Calculations on BeZrIrAl (space group P-43m) with LAK yield a formation energy of -0.58 eV per atom.

Calculations on Mg3Pt3Zn2 (space group Immm) with r2SCAN meta-GGA yield an atomic volume of 15.2 Å³ per atom.